According to DFT (PBEsol), the (001) surface of LiAg2 (P2/m) (6.9 Å film) has a density of states within about 0.2 eV of the Fermi energy of 0.336 states/eV per atom. At the DFT-LDA level, Te$_{\mathrm{Se}}$ (q = 0) (site 2 of 2) in trigonal Zn$_{3}$SeTe$_{2}$ (#156) (36-atom simulation cell, with respect to the elemental phases) (remark: doubtful: it includes the strain energy of another functional's geometry) shows a ΔE$_{f}$ of 0.23 eV. According to DFT (PBE), Mg$_{\mathrm{Ga}}$ (3-fold site) in trigonal GaAlNAs (#156) (Mg doping level: 25%) has an a of 3.574 Å, a c of 12.40 Å, an average bond length at the dopant site (3 nearest neighbors) of 2.102 Å and a ΔV$_{atom}$/V$_{atom}$ of 1.498 %. At the DFT (PBEsol) level, a hexagonal HfVN$_{2}$(11$\bar{2}$0) slab (#187) (8.9 Å thin film) (remark: doubtful: it includes the strain energy of another functional's geometry) shows a surface energy of 2.41 J/m2. According to r2SCAN meta-GGA, a free-standing 2D crystal of Ge4SSeTe2 (Pm) (number of layers: 1) has a harmonic mean of the directional hole effective masses of 0.143 m_e. According to vdW-DF-cx, Hf$_{\mathrm{Zr}}$ in hexagonal zirconium trichloride (#193) (Hf doping level: 25%) has a density of states within about 0.4 eV of the Fermi energy of 0.295 states/eV per atom. At the DFT-LDA level, a (110)-cut slab of CoFe (thickness ~8 Å, Ti replacing the outermost Fe atoms) shows a density of states within about 0.2 eV of the Fermi energy of 0.865 states/eV per atom, an electron spin polarization in an energy window around E$_{F}$ of -23.65 % and a largest local spin magnetic moment μ$_{spin}$ of 2.576 Bohr magnetons. According to PBE+D3(BJ), triclinic Ga$_{4}$SeS$_{3}$ (#1) has an a of 3.662 Å, a lattice constant b of 6.338 Å and a c of 8.061 Å. At the DFT (PBE) level, a B33 ZrNi(110) slab (9.4 Å thin film) shows a surface energy of 1.91 J/m2. According to RPBE, F$_{\mathrm{i}}$ (q = 0) in tetragonal silicon (#141) (referenced to the elemental phases, 32 atoms per supercell, biaxial ε$_{∥}$ = -0.8% in (001)) (remark: doubtful: it includes the strain energy of another functional's geometry) has a ΔE$_{f}$ of -0.75 eV. At the DFT (PBEsol) level, a trigonal Y$_{2}$CH$_{2}$(11$\bar{2}$0) slab (#164) (7.3 Å thin film) (remark: doubtful: the gap is so narrow that the bands may be crossed or inverted) shows a theoretical energy band gap of 0.06 eV. At the DFT (PBE) level, V$_{\mathrm{N}}$ (q = 0) (next to 6 Ti) in rhombohedral Hf$_{2}$Ti$_{2}$CN$_{3}$ (#166) (32-atom simulation cell, with respect to the elemental phases) shows a ΔE$_{f}$ of 2.63 eV. According to MACE-MPA-0 (machine-learned potential), As$_{\mathrm{Al}}$ (q = 0) (next to 3 As and 1 Sb) in rhombohedral Al$_{2}$AsSb (#160) (28-atom simulation cell, with respect to the elemental phases) has a ΔE$_{f}$ of 1.57 eV. According to DFT (PBEsol), orthorhombic Ca$_{2}$GaSb (#38) has a heat of formation of -0.73 eV/atom. According to r2SCAN meta-GGA, monoclinic CdMnTi$_{2}$O$_{6}$ (#7) (remark: not the ground state) has a largest local spin magnetic moment μ$_{spin}$ of 4.081 Bohr magnetons. At the PET-OMat-S (machine-learned potential) level, RuCoIrNiSi8 (P2/m) shows a bulk elastic modulus of 161 GPa. At the DFT (PBEsol) level, Hg$_{\mathrm{Al}}$ (next to 8 Al and 4 Ta) in tetragonal TaNbAl$_{6}$ (#123) (1 out of 24) shows a density of states within about 0.4 eV of the Fermi energy of 0.206 states/eV per atom. According to DFT (PBE), Ge$_{\mathrm{B}}$ in a sheet of boron arsenide (1 out of 16) has a substitution energy E$_{sub}$ of 0.73 eV. According to HSE06 hybrid DFT, Sb substituting for S in a sheet of GeS (6.25% Sb) (remark: doubtful: the k-mesh, or the interpolation on it, may be too coarse) has a theoretical widest band gap in the vicinity of the Fermi level of 1.352 eV, a total spin moment m$_{s}$ of the cell of 1 Bohr magnetons and a largest local spin magnetic moment μ$_{spin}$ of 0.128 Bohr magnetons. At the r2SCAN meta-GGA level, Bi substituting for Sn in rutile SnO2 (P42/mnm) (under +3% of biaxial strain in the (001) plane, 1 in 8) shows a theoretical widest band gap in the vicinity of the Fermi level of 1.011 eV and a theoretical energy gap between occupied and unoccupied states of 0.000 eV. Experimentally, undoped SnO2 (P42/mnm) has a band gap of 3.5 eV (approximate). At the WC level, a (0001) film of Ag (about 7 Å thick, with In for the outermost Ag) (remark: doubtful) shows a density of states within about 0.2 eV of the Fermi energy of 0.295 states/eV per atom. According to PET-OMat-S (machine-learned potential), Cl substituting for S (site 1 of 4) in Cd3Zn3S4Se2 (P3m1) (1 in 12) has a substitution energy E$_{sub}$ of 0.18 eV. According to DFT (PBEsol), Se$_{\mathrm{Sb}}$ in trigonal Ga$_{3}$As$_{2}$Sb (#156) (1 out of 4) has an a of 4.134 Å, a c of 10.05 Å, an average bond length at the dopant site (4 nearest neighbors) of 2.581 Å and a ΔV$_{atom}$/V$_{atom}$ of -0.395 %. At the RPBE level, a rhombohedral CdInAlO$_{4}$(11$\bar{2}$0) slab (#160) (8.4 Å thin film) shows a theoretical energy band gap of 1.21 eV.